First-principles data

BaSr3Mg2Sb2As2 (Cm) by GGA-PBEsol (remark: doubtful: two programs disagree under PBEsol) => mean electron effective mass 0.34 electron masses
monoclinic Mg2HgZnTe3Se (No. 6) by r²SCAN => mean electron effective mass 0.14 electron masses
trigonal FrAu3S2 (No. 164) by GGA-PBEsol => mean electron effective mass 0.33 electron masses
Sr2BaCaMg2P2As2 (Cm) by r²SCAN => mean electron effective mass 0.41 electron masses
rhombohedral NaLuTe2 (No. 166) by OFR2 => mean electron effective mass 0.43 electron masses
Zn2Sb2O7 (C2/m) by HSE => mean electron effective mass 0.31 electron masses
orthorhombic Sc2AlN3 (No. 59) by LMBJ => mean electron effective mass 0.47 electron masses
cubic Cs2SrCaBr6 (No. 225) by GGA-PBEsol => mean electron effective mass 0.34 electron masses
rhombohedral SnPbHf2O6 (No. 160) by TASK => mean electron effective mass 0.42 electron masses
monoclinic Hg3Al3Sb3SO2 (No. 8) by HSEsol => mean electron effective mass 0.26 electron masses
tetragonal CaAl2S4 (calcium thioaluminate) (No. 97) by GGA-PBEsol => mean electron effective mass 0.48 electron masses
orthorhombic InGa3PSbAs2 (No. 25) by r²SCAN => mean electron effective mass 0.05 electron masses